Simulation summary

1. Ga3 Ir4 V1 (space group I4/mmm, #139): r2SCAN V$_{zz}$(V) -0.78 ×10²¹ V/m², quadrupole asymmetry parameter for vanadium 0.00, absolute value of eQV_zz/h at the vanadium nucleus 0.981 MHz, highest ν$_{NQR}$(V) 0.210 MHz